DFT results

The reaction Ga(CH3)3(g) + H* → Ga(CH3)2* + CH4(g) (exchange with a surface group; the two bonds swap partners) at a surface Si atom on H/Si(111) (1.15 nm² cell) was studied in transition-state theory on ωB97M-V//r²SCAN+rVV10 (remark: not checked against measurements), where its log10 k (s⁻¹) for barrier crossing from the adsorbed state, 800 °C equals 4.9 and its log10 k (s⁻¹) for barrier crossing from the adsorbed state, 1000 °C equals 6.0.

Within transition-state theory on HSE06-D3(BJ)//r²SCAN+rVV10, the reaction O-H* + O-Zn(OH)* → (O)2Zn* + H2O (condensation; following O-H* + ZnMe2 → O-ZnMe* + CH4 and then O-ZnMe* + H2O → O-Zn(OH)* + CH4; the grafted Zn is bonded to one O and two OH of the surface) on hydroxylated α-phase Al2O3(0001) at 15.3 bridging OH per nm² (1.37 nm² cell) (remark: not checked against measurements; the products lie above the transition state) is found to have a decadic logarithm of the unimolecular rate constant in s⁻¹ for barrier crossing at 100 °C of -2.2, a decadic logarithm of the unimolecular rate constant in s⁻¹ for barrier crossing at 200 °C of 0.7, a decadic logarithm of the unimolecular rate constant in s⁻¹ for barrier crossing at 300 °C of 2.6 and a decadic logarithm of the unimolecular rate constant in s⁻¹ for barrier crossing at 400 °C of 3.9.

The reaction CH3* + H* → CH2* + H2(g) (elimination from an adsorbed fragment; the group's H leaves with the other site's H) at two neighbouring top atoms (In-CH3 and In-H) on otherwise hydrogen-covered InN(0001) surface (H on three top atoms in four, 1.30 nm² cell) was studied in transition-state theory on ωB97M-V//r²SCAN+rVV10 (remark: not checked against measurements), where its common logarithm of the reaction rate constant over the barrier (s⁻¹) at T = 400 °C equals -6.5, its common logarithm of the reaction rate constant over the barrier (s⁻¹) at T = 550 °C equals -3.3 and its common logarithm of the reaction rate constant over the barrier (s⁻¹) at T = 700 °C equals -1.0.

Within transition-state theory on rev-vdW-DF2//r²SCAN+rVV10, the etch step *TaO + *F → TaOF(g) (the Ta is an adatom, and takes F from the terrace) on Ta(110) with a terrace F density of 3.3 per nm² (1.23 nm² cell) (remark: not checked against measurements; a higher saddle may lie on the way; the products lie above the transition state) is found to have a log10(k [s⁻¹]) of the activated step at 25 °C of 4.2, a log10(k [s⁻¹]) of the activated step at 250 °C of 7.8 and a log10(k [s⁻¹]) of the activated step at 600 °C of 9.8.

Within transition-state theory on HSE06-D3(BJ)//r²SCAN+rVV10 with a ωB97M-V cluster correction, the etch step (*O)3Si(CF3) + HCl(g) → (*O)3SiCl + CHF3(g) (HCl replacing CF3) on α-cristobalite SiO2(101) with 4.9 single silanols per nm² (1.63 nm² cell) (remark: r2SCAN+rVV10 missed its lab check on barriers) is found to have a log₁₀ of the surface reaction rate constant k (s⁻¹) from the adsorbed state at 25 °C of -36.7, a log₁₀ of the surface reaction rate constant k (s⁻¹) from the adsorbed state at 250 °C of -15.6 and a log₁₀ of the surface reaction rate constant k (s⁻¹) from the adsorbed state at 600 °C of -4.4.

Within transition-state theory on r²SCAN+rVV10, the reaction ZrCl4 → ZrCl3* + Cl* (dissociative adsorption) on bare β-Si3N4(0001) (1.50 nm² cell) (remark: this method missed its lab check on barriers; a higher saddle may lie on the way; other bonds change too) is found to have a log10 k for the surface reaction of the adsorbed reactant (k in s⁻¹, 100 °C) of -16.0, a log10 k for the surface reaction of the adsorbed reactant (k in s⁻¹, 200 °C) of -9.8, a log10 k for the surface reaction of the adsorbed reactant (k in s⁻¹, 300 °C) of -5.7 and a log10 k for the surface reaction of the adsorbed reactant (k in s⁻¹, 400 °C) of -2.9.

The reaction Ga(C2H5)3(g) + H* → Ga(C2H5)2* + C2H6(g) (exchange with a surface group; the molecule's C atom bonds to the surface group's H atom, and the rest of the molecule stays on the surface) at a surface P atom on H-covered GaP(001)-2×2 (one H on each dimer, 1.18 nm² cell) was studied in transition-state theory on rev-vdW-DF2//r²SCAN+rVV10 (remark: not checked against measurements), where its log10 k (s⁻¹) for barrier crossing from the adsorbed state, 400 °C equals 7.0, its log10 k (s⁻¹) for barrier crossing from the adsorbed state, 550 °C equals 8.0 and its log10 k (s⁻¹) for barrier crossing from the adsorbed state, 700 °C equals 8.8.

Within transition-state theory on rev-vdW-DF2//r²SCAN+rVV10, the etch step (*Ge)(*GeH)2GeF + HF(g) + H2O(g) → (*GeH)2GeF2 + *GeH + H2O(g) (HF breaking the Ge-Ge back bond, with H2O as the proton's relay) on H-Ge(110) surface with each top Ge atom singly terminated (1.36 nm² cell) (remark: r2SCAN+rVV10 missed its lab check on barriers; a higher saddle may lie on the way; a lower path may exist) is found to have a log₁₀ of the surface reaction rate constant k (s⁻¹) from the adsorbed state at 25 °C of -16.9, a log₁₀ of the surface reaction rate constant k (s⁻¹) from the adsorbed state at 250 °C of -4.9 and a log₁₀ of the surface reaction rate constant k (s⁻¹) from the adsorbed state at 600 °C of 1.4.